First-principles data

an optimally tuned hybrid (PBE-based) gives tetragonal NaTmMo$_{2}$O$_{8}$ [P4/nnc] (remark: 4f levels left out) a calculated optimally tuned hybrid-functional separation between the lowest direct gap and the fundamental gap of 0.00 eV, a tuned short-range exact-exchange mixing parameter of 21.9 % and a Wannier spread Ω of the orbital used for tuning of 1.08 Å².

an optimally tuned hybrid (PBE-based, with a spin-orbit correction) gives Y2O2Te [I4/mmm] a calculated optimally tuned hybrid-functional separation between the lowest direct gap and the fundamental gap of 1.13 eV.

an optimally tuned hybrid (PBE-based, with a spin-orbit correction) gives tetragonal Hg$_{2}$SnSe$_{4}$ [I$\bar{4}$] a calculated optimally tuned hybrid-functional separation between the lowest direct gap and the fundamental gap of 0.00 eV.

an optimally tuned hybrid (PBE-based, with a spin-orbit correction) predicts that bixbyite In$_{2}$O$_{3}$ [Ia$\bar{3}$] has a calculated optimally tuned hybrid-functional separation between the lowest direct gap and the fundamental gap of 0.00 eV.

an optimally tuned hybrid (PBE-based, with a spin-orbit correction) predicts that monoclinic CaBiS$_{2}$I [C2/m] has a calculated optimally tuned hybrid-functional separation between the lowest direct gap and the fundamental gap of 0.07 eV.

an optimally tuned hybrid (PBE-based, with a spin-orbit correction) gives BeGeN2 [C222] a calculated optimally tuned hybrid-functional separation between the lowest direct gap and the fundamental gap of 0.04 eV.